Calculations on an O atom (bonded to 2 In and 1 Ga; 3.29 Å from the defect) at interstitial H (charge -1; as a hydroxyl; nearest metals Ga at 2.3 Å, Ga at 2.5 Å, In at 2.7 Å, In at 2.9 Å and Ga at 2.9 Å) in amorphous InGaZnO₄ quenched at 3 K/ps with DFT-r2SCAN (remark: not checked against measurements; a learned potential made the glass; it may ionize in a larger cell; metals trap two of the electrons, and in HSE06 such forms are almost never as stable as charge +1; includes a lasting rearrangement of the glass; without the cell's charged background, about 0.2 eV higher per unit of positive charge; with the core hole its sign may differ) yield an initial-state O 1s core-level binding energy shift relative to the O average in the defect-free film of -0.08 eV and an initial-state O 1s core-level binding energy shift relative to the same atom in the defect-free structure of 0.10 eV.
With DFT-r2SCAN, we obtain for an O atom (bonded to 4 Zn; to 5 Zn without the defect; 2.98 Å from the defect) at an O vacancy (charge 0; the missing O was bonded to 4 Zn; nearest metals Zn at 1.4 Å, Zn at 1.7 Å, Zn at 2.1 Å, Zn at 2.5 Å and Zn at 3.6 Å) in amorphous In-Zn oxide (In:Zn = 1:5) (remark: not checked against measurements; a learned potential made the glass; with the core hole its sign may differ) an initial-state O 1s core-level binding energy shift relative to the O average in the defect-free film of 0.84 eV and an initial-state O 1s core-level binding energy shift relative to the same atom in the defect-free structure of 0.25 eV.
Calculations on an O atom (bonded to 1 In and 3 Zn; 3.19 Å from the defect) at interstitial H (charge -1; as a hydroxyl; nearest metals In at 2.6 Å, Zn at 2.7 Å, In at 2.8 Å, Zn at 2.8 Å and Zn at 2.9 Å) in amorphous InZnO_x (In/Zn = 1/2) with DFT-r2SCAN (remark: not checked against measurements; a learned potential made the glass; metals trap two of the electrons, and in HSE06 such forms are almost never as stable as charge +1; includes a lasting rearrangement of the glass; without the cell's charged background, about 0.2 eV higher per unit of positive charge; with the core hole its sign may differ) yield an initial-state O 1s core-level binding energy shift relative to the O average in the defect-free film of -0.18 eV and an initial-state O 1s core-level binding energy shift relative to the same atom in the defect-free structure of 0.00 eV.
Calculations on an O atom (bonded to 1 In and 3 Zn; 3.78 Å from the defect) at interstitial H (charge +1; as a hydroxyl; nearest metals Zn at 2.3 Å, In at 2.7 Å, Zn at 2.7 Å, Zn at 2.8 Å and In at 2.8 Å) in amorphous InZnO_x (In/Zn = 1/3) with DFT-r2SCAN (remark: not checked against measurements; a learned potential made the glass; without the cell's charged background, about 0.2 eV higher per unit of positive charge; with the core hole its sign may differ) yield an initial-state O 1s core-level binding energy shift relative to the O average in the defect-free film of -0.10 eV and an initial-state O 1s core-level binding energy shift relative to the same atom in the defect-free structure of 0.14 eV.
With DFT-r2SCAN, we obtain for an O atom (bonded to 2 In and 2 Zn; 3.48 Å from the defect) at an O vacancy holding two H (charge 0; as two H on metals; the missing O was bonded to 1 In, 1 Ga and 1 Zn; nearest metals Zn at 1.9 Å, Ga at 1.9 Å, In at 2.3 Å, Zn at 3.4 Å and Zn at 3.5 Å) in amorphous indium gallium zinc oxide with an atomic ratio of In:Ga:Zn = 5:1:6 (remark: not checked against measurements; a learned potential made the glass; with the core hole its sign may differ) an initial-state O 1s core-level binding energy shift relative to the O average in the defect-free film of -0.05 eV and an initial-state O 1s core-level binding energy shift relative to the same atom in the defect-free structure of -0.12 eV.
Calculations on an O atom (bonded to 2 Ga; to 2 Ga and 1 Zn without the defect; 2.91 Å from the defect) at an O vacancy (charge +2; the missing O was bonded to 2 Ga and 2 Zn; nearest metals Ga at 2.5 Å, Zn at 2.6 Å, Zn at 3.0 Å, Ga at 3.1 Å and Zn at 3.1 Å) in amorphous GaZnO_x (Ga/Zn = 1/1) with DFT-r2SCAN (remark: not checked against measurements; a learned potential made the glass; without the cell's charged background, about 0.2 eV higher per unit of positive charge; with the core hole its sign may differ) yield an initial-state O 1s core-level binding energy shift relative to the O average in the defect-free film of -0.25 eV and an initial-state O 1s core-level binding energy shift relative to the same atom in the defect-free structure of -0.03 eV.
Calculations on an O atom (bonded to 1 Ga and 2 Zn; 3.11 Å from the defect) at an O vacancy (charge +2; the missing O was bonded to 2 Ga and 1 Zn; nearest metals Zn at 2.2 Å, Ga at 2.3 Å, Ga at 2.6 Å, Zn at 3.3 Å and Zn at 3.5 Å) in amorphous In-Ga-Zn oxide (In:Ga:Zn = 1:2:1) with DFT-r2SCAN (remark: not checked against measurements; a learned potential made the glass; without the cell's charged background, about 0.2 eV higher per unit of positive charge; with the core hole its sign may differ) yield an initial-state O 1s core-level binding energy shift relative to the O average in the defect-free film of -0.45 eV and an initial-state O 1s core-level binding energy shift relative to the same atom in the defect-free structure of -0.21 eV.
With DFT-r2SCAN, we obtain for an O atom (neighbours Ga at 1.80 Å (which has 5 O), Zn at 2.03 Å (5 O), In at 2.11 Å (6 O)) in amorphous indium gallium zinc oxide with an atomic ratio of In:Ga:Zn = 3:2:1 (undefected host, quenched structure no. 2) (remark: not checked against measurements; a learned potential made the glass) an initial-state O 1s core-level binding energy shift relative to the O average in the defect-free film of -0.88 eV.
Calculations on an O atom (bonded to 2 In, 1 Ga and 1 Zn; 3.70 Å from the defect) at interstitial H (charge -1; as a hydroxyl; nearest metals Zn at 2.5 Å, In at 2.5 Å, In at 2.5 Å, In at 2.7 Å and Zn at 2.9 Å) in amorphous indium gallium zinc oxide with an atomic ratio of In:Ga:Zn = 4:2:3 with DFT-r2SCAN (remark: not checked against measurements; a learned potential made the glass; it may ionize in a larger cell; metals trap two of the electrons, and in HSE06 such forms are almost never as stable as charge +1; without the cell's charged background, about 0.2 eV higher per unit of positive charge; with the core hole its sign may differ) yield an initial-state O 1s core-level binding energy shift relative to the O average in the defect-free film of -0.39 eV and an initial-state O 1s core-level binding energy shift relative to the same atom in the defect-free structure of -0.17 eV.
Calculations on an O atom (bonded to 2 In and 2 Zn; 3.43 Å from the defect) at interstitial H (charge -1; as a hydroxyl; nearest metals Zn at 2.7 Å, In at 2.8 Å, In at 2.8 Å, In at 2.8 Å and Zn at 2.9 Å) in amorphous indium gallium zinc oxide with an atomic ratio of In:Ga:Zn = 5:1:3 with DFT-r2SCAN (remark: not checked against measurements; a learned potential made the glass; it may ionize in a larger cell; metals trap two of the electrons, and in HSE06 such forms are almost never as stable as charge +1; includes a lasting rearrangement of the glass; without the cell's charged background, about 0.2 eV higher per unit of positive charge; with the core hole its sign may differ) yield an initial-state O 1s core-level binding energy shift relative to the O average in the defect-free film of -0.02 eV and an initial-state O 1s core-level binding energy shift relative to the same atom in the defect-free structure of 0.17 eV.
Calculations on an O atom (bonded to 2 In and 2 Ga; 3.93 Å from the defect) at interstitial H (charge -1; as a hydroxyl; nearest metals In at 2.5 Å, In at 2.7 Å, In at 2.7 Å, In at 2.7 Å and In at 2.8 Å) in amorphous InGaO_x (In/Ga = 3/1) with DFT-r2SCAN (remark: not checked against measurements; a learned potential made the glass; it may ionize in a larger cell; metals trap two of the electrons, and in HSE06 such forms are almost never as stable as charge +1; without the cell's charged background, about 0.2 eV higher per unit of positive charge; with the core hole its sign may differ) yield an initial-state O 1s core-level binding energy shift relative to the O average in the defect-free film of 0.43 eV and an initial-state O 1s core-level binding energy shift relative to the same atom in the defect-free structure of -0.31 eV.
Calculations on an O atom (bonded to 3 Ga; 3.09 Å from the defect) at interstitial H (charge +1; as a hydroxyl; nearest metals Ga at 2.3 Å, Zn at 2.4 Å, Ga at 3.3 Å, Zn at 3.3 Å and Zn at 3.4 Å) in amorphous indium gallium zinc oxide with an atomic ratio of In:Ga:Zn = 1:3:2 with DFT-r2SCAN (remark: not checked against measurements; a learned potential made the glass; without the cell's charged background, about 0.2 eV higher per unit of positive charge; with the core hole its sign may differ) yield an initial-state O 1s core-level binding energy shift relative to the O average in the defect-free film of 0.69 eV and an initial-state O 1s core-level binding energy shift relative to the same atom in the defect-free structure of 0.13 eV.
With DFT-r2SCAN, we obtain for an O atom (bonded to 2 In and 1 Ga; 3.87 Å from the defect) at interstitial H (charge +1; as a hydroxyl; nearest metals Zn at 2.3 Å, Zn at 2.3 Å, Zn at 2.7 Å, Zn at 2.7 Å and Ga at 2.8 Å) in amorphous indium gallium zinc oxide with an atomic ratio of In:Ga:Zn = 2:1:3 (remark: not checked against measurements; a learned potential made the glass; without the cell's charged background, about 0.2 eV higher per unit of positive charge; with the core hole its sign may differ) an initial-state O 1s core-level binding energy shift relative to the O average in the defect-free film of -0.37 eV and an initial-state O 1s core-level binding energy shift relative to the same atom in the defect-free structure of -0.42 eV.
Calculations on an O atom (bonded to 1 In and 2 Ga; 3.05 Å from the defect) at an O vacancy holding one H (charge +1; as H on metal; the missing O was bonded to 1 In, 1 Ga and 2 Zn; nearest metals In at 2.0 Å, Zn at 2.3 Å, Zn at 2.4 Å, Ga at 2.7 Å and Zn at 3.5 Å) in amorphous indium gallium zinc oxide with an atomic ratio of In:Ga:Zn = 1:1:2 with DFT-r2SCAN (remark: not checked against measurements; a learned potential made the glass; includes a lasting rearrangement of the glass; without the cell's charged background, about 0.2 eV higher per unit of positive charge; with the core hole its sign may differ) yield an initial-state O 1s core-level binding energy shift relative to the O average in the defect-free film of 0.67 eV and an initial-state O 1s core-level binding energy shift relative to the same atom in the defect-free structure of -0.10 eV.
With DFT-r2SCAN, we obtain for an O vacancy holding one H (charge -1; with two electrons trapped on metals) in amorphous Ga-Zn oxide (Ga:Zn = 5:1) (remark: not checked against measurements; a learned potential made the glass; without the cell's charged background, about 0.2 eV higher per unit of positive charge; with the core hole its sign may differ; most sites are probably less stable than at charge +1) a ΔBE(O 1s) (initial state, with defect minus without for the same atoms, mean over O at r ≤ 4 Å from the defect, 6-site average) of -0.16 eV, a defect-induced change in the average initial-state 1s binding energy of the same oxygen atoms within 4 Å of the defect (minimum across 6 sites) of -0.21 eV and an initial-state O 1s binding energy shift (averaged over O atoms within 4 Å of the defect, relative to the same atoms in the defect-free structure, maximum of 6 sites) of -0.09 eV.
With DFT-r2SCAN, we obtain for an O atom (bonded to 3 In; 3.39 Å from the defect) at interstitial H (charge -1; as a hydroxyl; nearest metals In at 2.2 Å, In at 2.4 Å, In at 2.5 Å, In at 3.0 Å and In at 3.4 Å) in amorphous In₂O₃ (remark: not checked against measurements; a learned potential made the glass; it may ionize in a larger cell; metals trap two of the electrons, and in HSE06 such forms are almost never as stable as charge +1; without the cell's charged background, about 0.2 eV higher per unit of positive charge; with the core hole its sign may differ) an initial-state O 1s core-level binding energy shift relative to the O average in the defect-free film of -0.29 eV and an initial-state O 1s core-level binding energy shift relative to the same atom in the defect-free structure of 0.20 eV.